DFT results

At the PET-OMat-S+D3(BJ) (machine-learned potential) level, a neutral P-on-In antisite in InGaP2 in P3m1 (36-atom cell, from the pure elements) shows a formation enthalpy of 1.61 eV.